* ferroelectric orthorhombic HfO2, (010) face, film thickness 10.1 Å: PBE VBM depth below vacuum 7.06 eV